DFT results

With HSE06//r²SCAN+rVV10, we obtain for the reaction H(surface) + 1/2 F2(g) → F(surface) + 1/2 H2(g) on F-for-H exchanged 4H-SiC(0001̄) (9.2 per nm²) starting from one H on every top C (0.98 nm² slab cell) (remark: r2SCAN+rVV10 missed its lab check on metals; a rebuilt layer, which a real surface needn't reach; on the hexagonally stacked one of this polytype's two terraces; this coverage is unstable against its neighbours, or a lower structure was missed) a mean reaction energy (from zero up to this coverage) of -2.36 eV.
With r²SCAN+rVV10, we obtain for the reaction HCl(g) → HCl(surface, split or whole) on H-passivated Ge(110) slab, one H per top Ge atom, with 2.2 HCl per square nanometre adsorbed on it (1.36 nm² slab cell) (remark: this method missed its lab check on metals; a rebuilt layer, which a real surface needn't reach) a mean reaction energy (from zero up to this coverage) of -0.34 eV and a mean reaction energy (from 1.5 per nm² up to this coverage) of -0.42 eV.